r2SCAN run on Nb2CN (P63/mmc), P substituting for C, 1 in 8 finished: a-axis length = 3.157 angstrom, lattice parameter c = 10.68 angstrom, average nearest-neighbor distance at the 6-coordinate dopant site = 2.463 angstrom, relative change in mean atomic volume = 2.692 %